HgZn2Se3 (Cc) was studied in r²SCAN, where its density equals 6.35 g/cm³, its energy above competing phases equals 11 meV/atom and its cohesive energy equals 2.48 eV/atom.